At the r2SCAN+rVV10 level, Ba5NiBi2 (Pbam) shows an average volume per atom of 40.3 Å3/atom.